DD-RSH-CAM gives Zn on W's site in 2H-WSe2 (P63/mmc) a distance from the Zn atom to its nearest neighbour, Se (charge -2) of 2.56 Å and a displacement of the Zn atom from the lattice site (charge -2) of 0.08 Å.